Cs$_{2}$NiSb$_{2}$ (#63) was studied in GGA-PBE, where its atomic volume equals 38.7 Å3/atom.